Simulation summary

tetragonal Mo$_2$Ni$_9$Zn [P4/mmm]
functional: DFT-r2SCAN
computed electronic band gap: 0.0 eV

ordered ferroelectric Hf$_{0.5}$Zr$_{0.5}$O$_2$, interstitial lanthanum diffusion, q=+3
functional: DFT-r2SCAN
remark: r2SCAN's barrier changed by -0.43 eV from the smaller supercell to the larger, so it may not be converged in the cell's size; In r2SCAN a form with the displaced host atom further from the guest, or the host further rearranged, lies up to 0.4 eV below the lowest compact form; The r2SCAN search in 96 sites also met a path whose top is at only about 2.9 eV; The lowest form's or the saddle's largest moves, in the smaller cell and then in HSE06, add up to over 0.8 Å, so HSE06's value is less sure
migration energy along [0 0 1]: 3.22 eV
upper limit on E$_{mig}$ for (0 1 0) in-plane diffusion: 3.41 eV
upper limit of the migration energy for three-dimensional diffusion: 4.47 eV

monoclinic Cu$_2$Al$_2$Se$_3$S [C2], nitrogen substitutional on selenium (NSe), Wyckoff 4c, x = 0.25, y = 0.73, z = 0.75, in the chemical potential limit that most favors the defect
functional: r2SCAN with HSE06 band edges
remark: further charges may be stable
formation energy with the Fermi level at midgap: 1.50 eV

C4H6DyFO6 [C2/m], (001) surface, ending in 2 H over O and 2 O, from the bulk band edges
functional: DFT-HSE06
remark: 4f levels left out
E$_{vac}$ − E$_{CBM}$: 1.2 eV